DFT results

formula, symmetry, functional, remark, ΔHf [eV per atom]
HfTi2NbSi4, Pmmm, LAK, doubtful: it includes the strain energy of another functional's geometry, -0.35
Cl2 Cs1 Na1, Cmcm, PET-MAD-S 1.6 (machine-learned potential), -, -2.17